Computed values

Task: estimate the revPBE result for the (001) surface plane of η-Sn$_{4}$Au (No. 68) (6.7 Å film).
Answer: DOS within ~0.2 eV of E$_{F}$ 0.559 states/eV per atom

Task: estimate the DFT (LDA) result for a neutral vacancy on the S sublattice (site 2 of 3) in ordered GaSe$_{0.25}$S$_{0.75}$ (No. 156) (under -0.8% of biaxial strain in the (0001) plane, 32-atom cell).
Answer: calculated widest band gap in the vicinity of the Fermi level 0.444 eV and calculated HOMO-LUMO energy gap ΔE$_{HL}$ 0.444 eV